When InTa4 (C2/m, #12) is calculated with HSE06, the calculated band gap is 0.00 eV.
We ran LDA on the (010) surface of MgVO3 (Cmcm) (15.2 Å film) and found that its calculated band gap is 0.47 eV.
We ran PBEsol on the (10-10) Co3GaTi2 surface (P-3m1, #164) (3.5 Å slab) and found that its calculated band gap is 0.00 eV.
We ran PBEsol on a (100)-cut slab of In3MgY4 (~10 Å slab cut parallel to {110} of the cubic parent structure, with Pb occupying the outermost In sites) and found that its calculated band gap is 0.00 eV.
When Ba6Pd2Zn (P-31m) is calculated with PBEsol, the calculated band gap is 0.00 eV.
We ran r2SCAN on the (100) AlAs3In2 surface (C2, #5) (12.6 Å slab) and found that its calculated band gap is 1.30 eV.
When AlLaSi2 (P-3m1, #164) is calculated with HISS+SOC, the calculated band gap is 0.00 eV.
We ran DD-RSH-CAM on Ga3InS4 (Cm, #8) and found that its calculated band gap is 2.57 eV.
When Sc5PtAu4 (P4/mmm) is calculated with SG4, the calculated band gap is 0.00 eV.
We ran PBEsol on the (010) surface of AuAlS2 (P2/c) (14.1 Å film) and found that its calculated band gap is 1.12 eV.
We ran TM on the (001) Cd2CuO8P2 surface (P-1, #2) (19.5 Å slab) and found that its calculated band gap is 1.26 eV.
We ran v2-sregTM on the (111) SnZr3 surface (Pm-3m, #221) (12.7 Å slab) and found that its calculated band gap is 0.00 eV. In experiments on bulk SnZr3 (A15, Pm-3n), the band gap is 0 eV (a metal, no gap).
We ran PBEsol on the (100) Hf4Se surface (I-42d, #122) (16.5 Å slab) and found that its calculated band gap is 0.00 eV.
When a (001)-cut slab of O2Ti5 (t ≈ 8 Å, outermost Ti atoms replaced with Hf) is calculated with HISS, the calculated band gap is 0.00 eV.
When the (110) Al3Sc5 surface (P4/mmm, #123) (8.8 Å slab) is calculated with HSE06, the calculated band gap is 0.00 eV.
We ran LDA on GeInTe3 (P-31m, #162) (remark: doubtful: the gap is so narrow that the bands may be crossed or inverted) and found that its calculated band gap is 0.05 eV.